Calculated properties

crystal, symmetry, system, theory, remark, smallest-magnitude principal value of the ¹⁷O hyperfine tensor [MHz], ¹⁷O principal hyperfine coupling constant (middle by magnitude) [MHz], principal component of A(¹⁷O) with the largest absolute value [MHz], core-polarization contribution to the ¹⁷O isotropic hyperfine coupling constant [MHz]
α-quartz SiO2, P3221, "vacancy of O next to a vacancy of Si, charge +1, spin 1/2, about C1 symmetry, nucleus: O with 2 Si at 1.59 to 1.64 Å, 3.52 Å from the atom with the most spin", DFT-HSE06, this charge is never the stable one, 1.23, 1.32, -18.5, 5.19